{"formula": "amorphous MoO3 with 4.1 OH per nm² (a model of molybdenum's native oxide)", "case": "H2O adsorbed on a full inhibitor layer of bis(dimethylamino)dimethylsilane (bound by SiMe2(NMe2)2 + H* → SiC4H12N* + C2H7N; 2.0 per nm²), 1.46 nm² cell, gas at 10 Pa", "xc": "transition-state theory on r²SCAN+rVV10", "remark": "this method missed its lab check on layers' densities and losses; one patch of a glass that a learned potential made", "log10 of the equilibrium site occupancy (fraction of sites) by the intact molecule at 250 °C, neglecting reactions": -4.2}
{"formula": "bare Cu(100)", "case": "tetrakis(dimethylamido)hafnium adsorbed on a full inhibitor layer of butanethiol (bound by BuSH → C4H9S* + ½ H2; 5.9 per nm²), 1.01 nm² cell, gas at 10 Pa", "xc": "transition-state theory on rev-vdW-DF2//r²SCAN+rVV10", "remark": "not checked against measurements; with estimated vibrations", "log10 of the equilibrium site occupancy (fraction of sites) by the intact molecule at 250 °C, neglecting reactions": -10.2}